First-principles data

CeIrCoSi₂ in No. 5 was studied in PBEsol (remark: doubtful), where its density of states within about 0.4 eV of the Fermi level equals 1.608 states/eV per atom.
Within revTPSS, Cr₃Ni₅ in No. 65 (remark: doubtful) is found to have a formation energy of 0.03 eV/atom.
Within PBEsol+DMFT, MoFe₄Au in No. 216 (under biaxial strain of +2% in the (001) plane, other dimensions fixed) is found to have a largest lasting moment of a d shell in the paramagnet of 1.262 μB, a largest instantaneous moment of a d shell of 2.135 μB and a mass enhancement of the quasiparticles of 2.954.
Within rev-vdW-DF2, C₁₀H₁₄O₄Pt in No. 2 is found to have a theoretical smallest direct gap of 2.441 eV.